ligand redistribution AlH(CH3)2(g) + SiH2Cl2(g) → AlH(CH3)Cl(g) + SiH2ClCH3(g) by transition-state theory with Eckart tunneling on PW6B95-D3(BJ)//ωB97X-D3(BJ) (remark: not checked against measurements) => log10 of the rate constant in cm³ molecule⁻¹ s⁻¹ (100 °C, high-pressure limit) -23.7, log10 of the rate constant in cm³ molecule⁻¹ s⁻¹ (200 °C, high-pressure limit) -21.9, log10 of the rate constant in cm³ molecule⁻¹ s⁻¹ (300 °C, high-pressure limit) -20.7, log10 of the rate constant in cm³ molecule⁻¹ s⁻¹ (400 °C, high-pressure limit) -19.8
gas-phase abstraction Ru(PhEt)(chd) + OH → Ru(cyclo[CH2CHCHCHCHCH])(PhEt) + H2O, PhEt: ethylbenzene, chd: 1,3-cyclohexadiene by transition-state theory with Eckart tunneling on ωB97M-V//ωB97X-D3(BJ) (remark: not checked against measurements; in ωB97M-V at 300 °C it's limited by collisions, so only an upper bound; part of the path wasn't followed, so the barrier may be higher; overstated, as the saddle lies below the reactants) => log10 of the rate constant in cm³ molecule⁻¹ s⁻¹ (100 °C, high-pressure limit) -9.3, log10 of the rate constant in cm³ molecule⁻¹ s⁻¹ (200 °C, high-pressure limit) -9.2, log10 of the rate constant in cm³ molecule⁻¹ s⁻¹ (300 °C, high-pressure limit) -9.3, log10 of the rate constant in cm³ molecule⁻¹ s⁻¹ (400 °C, high-pressure limit) -9.5
ligand redistribution Rh(CH2CHCH2)3(g) + SiH(CH3)3(g) → RhH(CH2CHCH2)2(g) + Si(CH2CHCH2)(CH3)3(g) by transition-state theory with Eckart tunneling on r²SCAN-D4//ωB97X-D3(BJ) (remark: not checked against measurements) => log10 of the rate constant in cm³ molecule⁻¹ s⁻¹ (100 °C, high-pressure limit) -34.0, log10 of the rate constant in cm³ molecule⁻¹ s⁻¹ (200 °C, high-pressure limit) -30.2, log10 of the rate constant in cm³ molecule⁻¹ s⁻¹ (300 °C, high-pressure limit) -27.6, log10 of the rate constant in cm³ molecule⁻¹ s⁻¹ (400 °C, high-pressure limit) -25.8
gas-phase formation of Sn(SiHCl2)Cl3 and HCl from SnCl4 and SiH2Cl2 by silylation by transition-state theory with Eckart tunneling on ωB97M-V//ωB97X-D3(BJ) (remark: not checked against measurements) => log10 of the rate constant in cm³ molecule⁻¹ s⁻¹ (100 °C, high-pressure limit) -44.4, log10 of the rate constant in cm³ molecule⁻¹ s⁻¹ (200 °C, high-pressure limit) -38.1, log10 of the rate constant in cm³ molecule⁻¹ s⁻¹ (300 °C, high-pressure limit) -33.9, log10 of the rate constant in cm³ molecule⁻¹ s⁻¹ (400 °C, high-pressure limit) -30.9
gas-phase reaction Al(CH3CH(CH3)O)(CH3)2 + HOSiH2OSiH2OH → Al(OSiH2OSiH2OH)(CH3CH(CH3)O)(CH3) + CH4, path: direct proton transfer from the second OH; second reactant: a molecular model of a pair of neighbouring silanols; surface modeled: silica by transition-state theory with Eckart tunneling on PBE0-D3(BJ)//ωB97X-D3(BJ) (remark: not checked against measurements; overstated, as the saddle lies below the reactants) => log10 of the rate constant in cm³ molecule⁻¹ s⁻¹ (100 °C, high-pressure limit) -10.1, log10 of the rate constant in cm³ molecule⁻¹ s⁻¹ (200 °C, high-pressure limit) -11.5, log10 of the rate constant in cm³ molecule⁻¹ s⁻¹ (300 °C, high-pressure limit) -12.6, log10 of the rate constant in cm³ molecule⁻¹ s⁻¹ (400 °C, high-pressure limit) -13.3
ligand redistribution TaF5(g) + SiCl4(g) → TaClF4(g) + SiCl3F(g) by transition-state theory with Eckart tunneling on CCSD(T)//ωB97X-D3(BJ) (remark: not checked against measurements; its basis overbinds saddles with such heavy atoms, so the barrier is probably too low) => log10 of the rate constant in cm³ molecule⁻¹ s⁻¹ (100 °C, high-pressure limit) -22.6, log10 of the rate constant in cm³ molecule⁻¹ s⁻¹ (200 °C, high-pressure limit) -20.9, log10 of the rate constant in cm³ molecule⁻¹ s⁻¹ (300 °C, high-pressure limit) -19.8, log10 of the rate constant in cm³ molecule⁻¹ s⁻¹ (400 °C, high-pressure limit) -19.0
the gas-phase ligand exchange SnCl4 + SiH2I2 → SnCl3I + SiH2ClI by transition-state theory with Eckart tunneling on PW6B95-D3(BJ)//ωB97X-D3(BJ) (remark: not checked against measurements) => log10 of the rate constant in cm³ molecule⁻¹ s⁻¹ (100 °C, high-pressure limit) -27.2, log10 of the rate constant in cm³ molecule⁻¹ s⁻¹ (200 °C, high-pressure limit) -24.6, log10 of the rate constant in cm³ molecule⁻¹ s⁻¹ (300 °C, high-pressure limit) -22.9, log10 of the rate constant in cm³ molecule⁻¹ s⁻¹ (400 °C, high-pressure limit) -21.6
gas-phase reaction Mo(CO)5 + cyclo[NHSiH2NHSiH2] → MoH(cyclo[NSiH2NHSiH2])(CO)5, second reactant: a molecular model of a silazane ring of two Si; surface modeled: silicon nitride by transition-state theory with Eckart tunneling on PBE0-D3(BJ)//ωB97X-D3(BJ) (remark: not checked against measurements; a structure keeps a stray imaginary mode) => log10 of the rate constant in cm³ molecule⁻¹ s⁻¹ (100 °C, high-pressure limit) -26.2, log10 of the rate constant in cm³ molecule⁻¹ s⁻¹ (200 °C, high-pressure limit) -23.8, log10 of the rate constant in cm³ molecule⁻¹ s⁻¹ (300 °C, high-pressure limit) -22.2, log10 of the rate constant in cm³ molecule⁻¹ s⁻¹ (400 °C, high-pressure limit) -21.0
gas-phase oxidative addition Ru(Me-amd)2(CO) + HCl → RuH(Me-amd)2Cl(CO), Me-amd: N,N'-dimethylacetamidinate by transition-state theory with Eckart tunneling on ωB97M-V//ωB97X-D3(BJ) (remark: this method missed its lab check on rates; part of the path wasn't followed, so the barrier may be higher; one step's saddle wasn't found in DFT; overstated, as the saddle lies below the reactants; may be far slower at low pressure) => log10 of the rate constant in cm³ molecule⁻¹ s⁻¹ (100 °C, high-pressure limit) -10.5, log10 of the rate constant in cm³ molecule⁻¹ s⁻¹ (200 °C, high-pressure limit) -11.0, log10 of the rate constant in cm³ molecule⁻¹ s⁻¹ (300 °C, high-pressure limit) -11.3, log10 of the rate constant in cm³ molecule⁻¹ s⁻¹ (400 °C, high-pressure limit) -11.5
abstraction SiH(CH3)3(g) + O(g) → Si(CH3)3(g) + OH(g) by transition-state theory with Eckart tunneling on PBE0-D3(BJ)//ωB97X-D3(BJ) (remark: a lower saddle may exist) => log10 of the rate constant in cm³ molecule⁻¹ s⁻¹ (100 °C, high-pressure limit) -9.3, log10 of the rate constant in cm³ molecule⁻¹ s⁻¹ (200 °C, high-pressure limit) -9.4, log10 of the rate constant in cm³ molecule⁻¹ s⁻¹ (300 °C, high-pressure limit) -9.5, log10 of the rate constant in cm³ molecule⁻¹ s⁻¹ (400 °C, high-pressure limit) -9.7
gas-phase addition reaction of MoO2F2 with CH3OH giving MoO(CH3O)(OH)F2 by transition-state theory with Eckart tunneling on ωB97M-V//ωB97X-D3(BJ) (remark: not checked against measurements; may be far slower at low pressure) => log10 of the rate constant in cm³ molecule⁻¹ s⁻¹ (100 °C, high-pressure limit) -20.7, log10 of the rate constant in cm³ molecule⁻¹ s⁻¹ (200 °C, high-pressure limit) -19.5, log10 of the rate constant in cm³ molecule⁻¹ s⁻¹ (300 °C, high-pressure limit) -18.7, log10 of the rate constant in cm³ molecule⁻¹ s⁻¹ (400 °C, high-pressure limit) -18.0
the gas-phase reaction SiCl(CH3)3 + SiH3OH → Si(CH3)3(OSiH3) + HCl, second reactant: a molecular model of a lone silanol, in its smallest model; surface modeled: silica by transition-state theory with Eckart tunneling on ωB97M-V//ωB97X-D3(BJ) (remark: not checked against measurements) => log10 of the rate constant in cm³ molecule⁻¹ s⁻¹ (100 °C, high-pressure limit) -29.6, log10 of the rate constant in cm³ molecule⁻¹ s⁻¹ (200 °C, high-pressure limit) -26.5, log10 of the rate constant in cm³ molecule⁻¹ s⁻¹ (300 °C, high-pressure limit) -24.5, log10 of the rate constant in cm³ molecule⁻¹ s⁻¹ (400 °C, high-pressure limit) -23.0
gas-phase ligand exchange Ta((CH3)3CN)(N(CH3)2)3 + Si2H6 → TaH((CH3)3CN)(N(CH3)2)2 + CH3N(CH3)SiH2SiH3 by transition-state theory with Eckart tunneling on ωB97M-V//ωB97X-D3(BJ) (remark: not checked against measurements) => log10 of the rate constant in cm³ molecule⁻¹ s⁻¹ (100 °C, high-pressure limit) -20.9, log10 of the rate constant in cm³ molecule⁻¹ s⁻¹ (200 °C, high-pressure limit) -19.9, log10 of the rate constant in cm³ molecule⁻¹ s⁻¹ (300 °C, high-pressure limit) -19.2, log10 of the rate constant in cm³ molecule⁻¹ s⁻¹ (400 °C, high-pressure limit) -18.7
AlH(CH3)2 + CH3OH → AlH(CH3O)(CH3) + CH4 (gas-phase protonolysis) by transition-state theory with Eckart tunneling on ωB97M-V//ωB97X-D3(BJ) (remark: this method missed its lab check on rates; overstated, as the saddle lies below the reactants) => log10 of the rate constant in cm³ molecule⁻¹ s⁻¹ (100 °C, high-pressure limit) -12.1, log10 of the rate constant in cm³ molecule⁻¹ s⁻¹ (200 °C, high-pressure limit) -12.5, log10 of the rate constant in cm³ molecule⁻¹ s⁻¹ (300 °C, high-pressure limit) -12.8, log10 of the rate constant in cm³ molecule⁻¹ s⁻¹ (400 °C, high-pressure limit) -12.9
gas-phase addition reaction of MoO2I2 with N2H4 giving MoO(NH2NH)(OH)I2 by transition-state theory with Eckart tunneling on PBE0-D3(BJ)//ωB97X-D3(BJ) (remark: not checked against measurements; may be far slower at low pressure) => log10 of the rate constant in cm³ molecule⁻¹ s⁻¹ (100 °C, high-pressure limit) -21.0, log10 of the rate constant in cm³ molecule⁻¹ s⁻¹ (200 °C, high-pressure limit) -19.9, log10 of the rate constant in cm³ molecule⁻¹ s⁻¹ (300 °C, high-pressure limit) -19.0, log10 of the rate constant in cm³ molecule⁻¹ s⁻¹ (400 °C, high-pressure limit) -18.4
gas-phase reaction HCl + Si(OCH3)(OSiH3)3 → CH3OH + SiCl(OSiH3)3, second reactant: a molecular model of a methoxy group; surface modeled: silica by transition-state theory with Eckart tunneling on PBE0-D3(BJ)//ωB97X-D3(BJ) (remark: not checked against measurements) => log10 of the rate constant in cm³ molecule⁻¹ s⁻¹ (100 °C, high-pressure limit) -24.8, log10 of the rate constant in cm³ molecule⁻¹ s⁻¹ (200 °C, high-pressure limit) -22.7, log10 of the rate constant in cm³ molecule⁻¹ s⁻¹ (300 °C, high-pressure limit) -21.2, log10 of the rate constant in cm³ molecule⁻¹ s⁻¹ (400 °C, high-pressure limit) -20.2
NbBr5 + HCOOH → Nb(HCOO)Br4 + HBr (gas-phase protonolysis) by transition-state theory with Eckart tunneling on PW6B95-D3(BJ)//ωB97X-D3(BJ) (remark: the same calculation in ωB97M-V missed its lab check on rates) => log10 of the rate constant in cm³ molecule⁻¹ s⁻¹ (100 °C, high-pressure limit) -15.4, log10 of the rate constant in cm³ molecule⁻¹ s⁻¹ (200 °C, high-pressure limit) -15.1, log10 of the rate constant in cm³ molecule⁻¹ s⁻¹ (300 °C, high-pressure limit) -14.9, log10 of the rate constant in cm³ molecule⁻¹ s⁻¹ (400 °C, high-pressure limit) -14.7
the gas-phase reaction MoH2Cp2 + SiF(OSiH3)3 → MoHCp2F + SiH(OSiH3)3, second reactant: a molecular model of a fluoride; surface modeled: silica by transition-state theory with Eckart tunneling on ωB97M-V//ωB97X-D3(BJ) (remark: not checked against measurements) => log10 of the rate constant in cm³ molecule⁻¹ s⁻¹ (100 °C, high-pressure limit) -41.7, log10 of the rate constant in cm³ molecule⁻¹ s⁻¹ (200 °C, high-pressure limit) -36.4, log10 of the rate constant in cm³ molecule⁻¹ s⁻¹ (300 °C, high-pressure limit) -32.9, log10 of the rate constant in cm³ molecule⁻¹ s⁻¹ (400 °C, high-pressure limit) -30.4
the gas-phase silylation ZrCl4 + Si2H6 → Zr(SiH3)Cl3 + SiH3Cl by transition-state theory with Eckart tunneling on PBE0-D3(BJ)//ωB97X-D3(BJ) (remark: not checked against measurements) => log10 of the rate constant in cm³ molecule⁻¹ s⁻¹ (100 °C, high-pressure limit) -33.6, log10 of the rate constant in cm³ molecule⁻¹ s⁻¹ (200 °C, high-pressure limit) -29.5, log10 of the rate constant in cm³ molecule⁻¹ s⁻¹ (300 °C, high-pressure limit) -26.8, log10 of the rate constant in cm³ molecule⁻¹ s⁻¹ (400 °C, high-pressure limit) -24.9
the gas-phase ligand exchange SiH(CH3)3 + Al(CH3)3 → Si(CH3)4 + AlH(CH3)2 by transition-state theory with Eckart tunneling on ωB97M-V//ωB97X-D3(BJ) (remark: not checked against measurements) => log10 of the rate constant in cm³ molecule⁻¹ s⁻¹ (100 °C, high-pressure limit) -28.8, log10 of the rate constant in cm³ molecule⁻¹ s⁻¹ (200 °C, high-pressure limit) -25.9, log10 of the rate constant in cm³ molecule⁻¹ s⁻¹ (300 °C, high-pressure limit) -24.0, log10 of the rate constant in cm³ molecule⁻¹ s⁻¹ (400 °C, high-pressure limit) -22.6
gas-phase oxidative addition CuCp + NH3 → CuH(NH2)Cp by transition-state theory with Eckart tunneling on r²SCAN-D4//ωB97X-D3(BJ) (remark: the same calculation in ωB97M-V missed its lab check on rates; needs a change of spin, so may be far slower; may be far slower at low pressure; the pair may be trapped as a complex; a path in another spin may be far faster) => log10 of the rate constant in cm³ molecule⁻¹ s⁻¹ (100 °C, triplet path, high-pressure limit) -33.1, log10 of the rate constant in cm³ molecule⁻¹ s⁻¹ (200 °C, triplet path, high-pressure limit) -28.6, log10 of the rate constant in cm³ molecule⁻¹ s⁻¹ (300 °C, triplet path, high-pressure limit) -25.6, log10 of the rate constant in cm³ molecule⁻¹ s⁻¹ (400 °C, triplet path, high-pressure limit) -23.4
gas-phase reaction Al(CH3CH(CH3)O)(CH3)2 + Si(OH)(OSiH3)3 → Al(CH3CH(CH3)O)(CH3)(OH) + Si(CH3)(OSiH3)3, second reactant: a molecular model of a lone silanol; surface modeled: silica by transition-state theory with Eckart tunneling on r²SCAN-D4//ωB97X-D3(BJ) (remark: not checked against measurements) => log10 of the rate constant in cm³ molecule⁻¹ s⁻¹ (100 °C, high-pressure limit) -22.5, log10 of the rate constant in cm³ molecule⁻¹ s⁻¹ (200 °C, high-pressure limit) -21.8, log10 of the rate constant in cm³ molecule⁻¹ s⁻¹ (300 °C, high-pressure limit) -21.3, log10 of the rate constant in cm³ molecule⁻¹ s⁻¹ (400 °C, high-pressure limit) -20.8
the gas-phase protolysis WCl5 + N2H4 → W(NH2NH)Cl4 + HCl by transition-state theory with Eckart tunneling on ωB97M-V//ωB97X-D3(BJ) (remark: this method missed its lab check on rates; a lower saddle may exist; a far lower saddle may exist; overstated, as the saddle lies below the reactants; strong spin-orbit coupling is left out) => log10 of the rate constant in cm³ molecule⁻¹ s⁻¹ (100 °C, high-pressure limit) -11.1, log10 of the rate constant in cm³ molecule⁻¹ s⁻¹ (200 °C, high-pressure limit) -12.0, log10 of the rate constant in cm³ molecule⁻¹ s⁻¹ (300 °C, high-pressure limit) -12.6, log10 of the rate constant in cm³ molecule⁻¹ s⁻¹ (400 °C, high-pressure limit) -13.0
gas-phase oxidative addition Rh(acac) + N2H4 → Rh(acac)(NH2)2, acac: acetylacetonate by transition-state theory with Eckart tunneling on PBE0-D3(BJ)//ωB97X-D3(BJ) (remark: the same calculation in ωB97M-V missed its lab check on rates; a ground state's spin is unsure; may be far slower at low pressure) => log10 of the rate constant in cm³ molecule⁻¹ s⁻¹ (100 °C, high-pressure limit) -15.2, log10 of the rate constant in cm³ molecule⁻¹ s⁻¹ (200 °C, high-pressure limit) -15.0, log10 of the rate constant in cm³ molecule⁻¹ s⁻¹ (300 °C, high-pressure limit) -14.8, log10 of the rate constant in cm³ molecule⁻¹ s⁻¹ (400 °C, high-pressure limit) -14.7
AlH(CH3)2 + N2H4 → Al(NH2NH)(CH3)2 + H2 (gas-phase protonolysis) by transition-state theory with Eckart tunneling on PBE0-D3(BJ)//ωB97X-D3(BJ) (remark: the same calculation in ωB97M-V missed its lab check on rates) => log10 of the rate constant in cm³ molecule⁻¹ s⁻¹ (100 °C, high-pressure limit) -13.4, log10 of the rate constant in cm³ molecule⁻¹ s⁻¹ (200 °C, high-pressure limit) -13.5, log10 of the rate constant in cm³ molecule⁻¹ s⁻¹ (300 °C, high-pressure limit) -13.5, log10 of the rate constant in cm³ molecule⁻¹ s⁻¹ (400 °C, high-pressure limit) -13.5
the gas-phase oxygen transfer MoO2F2 + CO → MoOF2 + CO2 by transition-state theory with Eckart tunneling on r²SCAN-D4//ωB97X-D3(BJ) (remark: the same calculation in ωB97M-V missed its lab check on rates; needs a change of spin, so may be far slower) => log10 of the rate constant in cm³ molecule⁻¹ s⁻¹ (100 °C, singlet path, high-pressure limit) -25.7, log10 of the rate constant in cm³ molecule⁻¹ s⁻¹ (200 °C, singlet path, high-pressure limit) -23.1, log10 of the rate constant in cm³ molecule⁻¹ s⁻¹ (300 °C, singlet path, high-pressure limit) -21.4, log10 of the rate constant in cm³ molecule⁻¹ s⁻¹ (400 °C, singlet path, high-pressure limit) -20.2
SiH(CH3)3 + N2H4 → Si(CH3)3(NHNH2) + H2 (gas-phase protonolysis) by transition-state theory with Eckart tunneling on CCSD(T)//ωB97X-D3(BJ) (remark: the same calculation in ωB97M-V missed its lab check on rates) => log10 of the rate constant in cm³ molecule⁻¹ s⁻¹ (100 °C, high-pressure limit) -38.1, log10 of the rate constant in cm³ molecule⁻¹ s⁻¹ (200 °C, high-pressure limit) -33.1, log10 of the rate constant in cm³ molecule⁻¹ s⁻¹ (300 °C, high-pressure limit) -29.7, log10 of the rate constant in cm³ molecule⁻¹ s⁻¹ (400 °C, high-pressure limit) -27.4
gas-phase protolysis MoOCl4 + (CH3)2NNH2 → MoO(CH3N(CH3)NH)Cl3 + HCl by transition-state theory with Eckart tunneling on PBE0-D3(BJ)//ωB97X-D3(BJ) (remark: the same calculation in ωB97M-V missed its lab check on rates; overstated, as the saddle lies below the reactants) => log10 of the rate constant in cm³ molecule⁻¹ s⁻¹ (100 °C, high-pressure limit) -9.8, log10 of the rate constant in cm³ molecule⁻¹ s⁻¹ (200 °C, high-pressure limit) -10.8, log10 of the rate constant in cm³ molecule⁻¹ s⁻¹ (300 °C, high-pressure limit) -11.6, log10 of the rate constant in cm³ molecule⁻¹ s⁻¹ (400 °C, high-pressure limit) -12.2
gas-phase silylation Ir(acac)(CO)2 + SiH4 → Ir(SiH3)(CO)2 + Hacac, Hacac: acetylacetone (enol), acac: acetylacetonate by transition-state theory with Eckart tunneling on PBE0-D3(BJ)//ωB97X-D3(BJ) (remark: not checked against measurements) => log10 of the rate constant in cm³ molecule⁻¹ s⁻¹ (100 °C, high-pressure limit) -26.6, log10 of the rate constant in cm³ molecule⁻¹ s⁻¹ (200 °C, high-pressure limit) -23.6, log10 of the rate constant in cm³ molecule⁻¹ s⁻¹ (300 °C, high-pressure limit) -21.6, log10 of the rate constant in cm³ molecule⁻¹ s⁻¹ (400 °C, high-pressure limit) -20.1
IrF6 + HI → IrF5I + HF (gas-phase protonolysis) by transition-state theory with Eckart tunneling on PW6B95-D3(BJ)//ωB97X-D3(BJ) (remark: the same calculation in ωB97M-V missed its lab check on rates; overstated, as the saddle lies below the reactants; strong spin-orbit coupling is left out) => log10 of the rate constant in cm³ molecule⁻¹ s⁻¹ (100 °C, high-pressure limit) -12.4, log10 of the rate constant in cm³ molecule⁻¹ s⁻¹ (200 °C, high-pressure limit) -12.3, log10 of the rate constant in cm³ molecule⁻¹ s⁻¹ (300 °C, high-pressure limit) -12.1, log10 of the rate constant in cm³ molecule⁻¹ s⁻¹ (400 °C, high-pressure limit) -12.0
the gas-phase protolysis Al(C2H5)3 + N2H4 → Al(NH2NH)(C2H5)2 + C2H6 by transition-state theory with Eckart tunneling on r²SCAN-D4//ωB97X-D3(BJ) (remark: the same calculation in ωB97M-V missed its lab check on rates) => log10 of the rate constant in cm³ molecule⁻¹ s⁻¹ (100 °C, high-pressure limit) -14.2, log10 of the rate constant in cm³ molecule⁻¹ s⁻¹ (200 °C, high-pressure limit) -14.3, log10 of the rate constant in cm³ molecule⁻¹ s⁻¹ (300 °C, high-pressure limit) -14.3, log10 of the rate constant in cm³ molecule⁻¹ s⁻¹ (400 °C, high-pressure limit) -14.2
gas-phase reaction MoO2Br2 + Si(OSiH3)3 → MoO2Br + SiBr(OSiH3)3, second reactant: a molecular model of an E′ centre, which is a threefold Si with an unpaired electron; surface modeled: silica by transition-state theory with Eckart tunneling on PW6B95-D3(BJ)//ωB97X-D3(BJ) (remark: not checked against measurements; the pair has a much lower bound form, so the molecule may stay on the site instead; part of the path wasn't followed, so the barrier may be higher; overstated, as the saddle lies below the reactants; another path may be far faster) => log10 of the rate constant in cm³ molecule⁻¹ s⁻¹ (100 °C, high-pressure limit) -12.8, log10 of the rate constant in cm³ molecule⁻¹ s⁻¹ (200 °C, high-pressure limit) -13.6, log10 of the rate constant in cm³ molecule⁻¹ s⁻¹ (300 °C, high-pressure limit) -14.1, log10 of the rate constant in cm³ molecule⁻¹ s⁻¹ (400 °C, high-pressure limit) -14.4